Computed values

Formula, Space group, System, Method, Remark, Result
α-cristobalite SiO2(101) with 4.9 single silanols per nm², -, "reaction O-H* + SnI4 → O-SnI3* + HI (first ligand exchange), 1.63 nm² cell", transition-state theory on r2SCAN+rVV10, this method missed its lab check on barriers, log10 of the number of barrier crossings per second per free site from the gas at 1 Torr and 100 °C -6.8; log10 of the number of barrier crossings per second per free site from the gas at 1 Torr and 200 °C -5.7; log10 of the number of barrier crossings per second per free site from the gas at 1 Torr and 300 °C -4.9; log10 of the number of barrier crossings per second per free site from the gas at 1 Torr and 400 °C -4.4; common logarithm of the rate coefficient in s⁻¹ for reaction from the adsorbed state at T = 100 °C -2.6; common logarithm of the rate coefficient in s⁻¹ for reaction from the adsorbed state at T = 200 °C 0.3
hexagonal La2O3, P-3m1, "Ge on La's site, net spin 0 μB at charge -1 and 1 μB at charge -2", HISS, one charge is never the lowest (negative U); such values missed their lab check, Franck–Condon relaxation energy in charge state -1 after a vertical transition from charge state -2 2.13 eV
amorphous Ga-Zn-O with Ga:Zn = 1:1, -, "H atom (neighbours Zn at 1.64 Å (which has 3 O), Zn at 1.64 Å (3 O); nearest O at 2.59 and 2.67 Å) at interstitial H (charge -1; as H on metal; nearest metals Zn at 1.6 Å, Zn at 1.6 Å, Ga at 2.7 Å, Ga at 3.0 Å and Ga at 3.4 Å)", r²SCAN, "such values missed their lab check, which had only other elements; a learned potential made the glass; usually not the lowest form at this charge; includes a lasting rearrangement of the glass", ²H quadrupole coupling constant C_Q 0.091 MHz; quadrupolar asymmetry parameter η_Q 0.19
amorphous In-Ga-O with In:Ga = 1:5, -, "Ga atom (with a share of the trapped electrons; neighbours O at 1.82, 1.92 and 2.02 Å; nearest metal Ga at 2.56 Å; 1.54 Å from the defect) at an O vacancy (charge 0; the missing O was bonded to 3 Ga; nearest metals Ga at 1.5 Å, Ga at 1.8 Å, Ga at 2.4 Å, Ga at 2.9 Å and In at 3.6 Å)", HSE06 ΔSCF on r2SCAN geometries, not checked against measurements; a learned potential made the glass, gallium 2p core-level binding energy minus its mean value in the film without defects -0.49 eV
bulk AlSb (F-43m) in which 1.56% of the aluminum sites are occupied by cadmium (impurity density 2.7×10²⁰ cm⁻³), -, "neutral dopants in a periodic supercell, lattice constants fixed at the undoped r2SCAN+rVV10 values, without SOC", TASK on r2SCAN geometries, not checked against measurements, "Fermi level depth below the valence band maximum (undoped host, rigid-band approximation, same hole concentration) 0.115 eV; D(E_F) for rigid bands of the pure host at matched hole density 3.5e+21 per eV per cm³"
"Li-doped ZnO in the planar-constrained layered hexagonal phase (4.17% cation substitution, compensating vacancies at 2.08% of O sites)", -, "zero external stress, random alloy modelled by one Zn46Li2O47 SQS", LDA, not checked against measurements, a-axis lattice constant 3.380 Å; c-axis lattice constant 4.386 Å
diffusion of molybdenum along the Σ3 (111)[1-10] symmetrical tilt grain boundary in face-centered cubic iridium, -, -, GGA-PBEsol, the same calculation in r2SCAN missed its lab check, segregation energy relative to the most stable site in bulk Ir (negative = favourable) -0.08 eV
intermetallic NbAl3, I4/mmm, "D0_22, uniaxial-stress compression along [001], lateral stresses relaxed to zero", r²SCAN, -, E_strain at 0.8% compressive strain 0.9 meV atom⁻¹; E_strain at 2% compressive strain 5.6 meV atom⁻¹; E_strain at 4% compressive strain 23.0 meV atom⁻¹; E_strain at 6% compressive strain 52.9 meV atom⁻¹; E_strain at 8% compressive strain 95.6 meV atom⁻¹; E_strain at 10% compressive strain 150.9 meV atom⁻¹
CoSi2 (cobalt silicide), Fm-3m, "neutral cobalt vacancy, referenced to elemental Co", PBEsol on rescaled r2SCAN geometries, not checked against measurements, formation energy 2.30 eV
amorphous In-Ga-O with In:Ga = 1:2, -, "O atom (neighbours Ga at 1.79 Å (which has 4 O), Ga at 1.83 Å (4 O), In at 2.08 Å (5 O)), defect-free quenched configuration #7", LAK ΔSCF on r2SCAN geometries, not checked against measurements; a learned potential made the glass, oxygen 1s core-level binding energy minus its mean value in the film without defects 0.68 eV
nitrogen on the oxygen site with added hydrogen near the interface of a-SiO2 on a-InGaZnO4, -, 6.3 Å from interface 2 on the amorphous InGaZnO4 side, HSE, one site in one model; the passivant doesn't stay bonded at the defect, net spin magnetic moment in charge state +6 0.00 μ_B
amorphous Al2O3 on amorphous InGa3Zn2O8, -, Zn atom (bonded to 3 O at 1.98 to 2.23 Å and 1 Ga at 2.56 Å; 1.5 Å from the defect's centre; 6.5 Å into the amorphous InGa3Zn2O8 from the interface) at an O vacancy (charge 0; 6.5 Å into the amorphous InGa3Zn2O8 from the interface) in a stack, r2SCAN ΔSCF on HSE06 geometries, atoms' shifts narrowly missed their lab check; one small model of the interface, zinc 2p binding energy minus its average over the interior of the amorphous InGa3Zn2O8 lacking the defect 0.10 eV